First-principles data

Formula  Symmetry  System  Functional  Surface energy per unit area [J m⁻²]
PuOsB4  Cmmm  (221) surface, ending in 2 B over B  r²SCAN  2.31
Zr10Al6O (zirconium aluminum oxide)  P-31m  (10-11)-oriented surface, a half-occupied layer of Zr2O termination above Al  r²SCAN  1.79